Calculated properties

Formula  Symmetry  Theory  Remark  Formation energy from the elements [eV/atom]
monoclinic NaH₄GaO₄  P2/m  MACE-MPA-0 (machine-learned potential)  doubtful: it includes the strain energy of another functional's geometry  -1.45
orthorhombic Pb₂Ge₂SeTe₃  Pmmm  GGA-PBEsol  -  -0.20
orthorhombic Ag₅CoSn₂  Pmm2  r2SCAN+rVV10  doubtful: it includes the strain energy of another functional's geometry  0.19
monoclinic Sn₃GeO₈  Cm  SevenNet-0 (machine-learned potential)  -  -1.59
spinel mercury indium sulfide  -  r²SCAN  doubtful: it includes the strain energy of another functional's geometry  -0.64
rhombohedral TaWRh₃Cu  R3m  r²SCAN  doubtful: it includes the strain energy of another functional's geometry  0.05
rhombohedral Li₄AgCuP₂  R3m  PBE+D3(BJ)  doubtful: it includes the strain energy of another functional's geometry  -0.55
tetragonal CdCu₂O₃  I-4m2  GGA-PBE  -  -0.59